Simulation summary

Compound  Case  Theory  Remark  Result
Si(110) surface with all other sites capped by H  band of the symmetric Si-Cl stretch of Cl bonded to Si (one mode per cell) at the reacting site after the step SiH2Cl2(g) → SiHCl2* + H* (at two bonded surface atoms (bare Ge and bare Ge)), 1.3 nm² cell  PBEsol  the product may have lower forms  ν̃_harm 507 cm⁻¹
low-cristobalite SiO2(101) (single-silanol coverage: 4.9 nm⁻²)  band of the antisymmetric Hf-O stretch of O bonded to two Hf (mixed with the motion of the slab's own bonds; one mode per cell) at the reacting site after the step Hf-O-H* + HfCl4 → Hf-O-HfCl3* + HCl (earlier: HfCl4 binds at O-H and loses Cl as HCl, then H2O replaces the grafted group's Cl with OH, releasing HCl (three times)), 1.6 nm² cell  r2SCAN+rVV10  such values missed their lab check in r2SCAN+rVV10; the product may have lower forms; less sure, as it couples to atoms that were held  ν̃_harm 694 cm⁻¹; harmonic wavenumber after deuteration (H → D) 699 cm⁻¹
β-Si3N4(0001) with 6.0 NH2 and 6.0 NH per nm²  band of the rock of SiH3 bonded to N (mixed with the skeletal bend at Si bonded to four N; the higher in wavenumber of 2 such; one mode per cell) at the reacting site after the step N-H* + SiH3(NiPr2) → N-SiH3* + HNiPr2, 1.5 nm² cell  r2SCAN+rVV10  such values missed their lab check in r2SCAN+rVV10; the product may have lower forms  ν̃_harm 805 cm⁻¹
hydroxylated monoclinic HfO2(-111), with 2.3 terminal OH and 2.3 bridging OH per nm²  loss peak (mostly the O-H stretch of OH bonded to Hf) in the infrared difference spectrum (after less before, reacting groups only, field normal to the surface, 20 cm-1 line width) of the step O-H* + SiMe3Cl → O-SiMe3* + HCl, 1.3 nm² cell  r2SCAN+rVV10  such values missed their lab check in r2SCAN+rVV10; the product may have lower forms  ν̃_harm 3809 cm⁻¹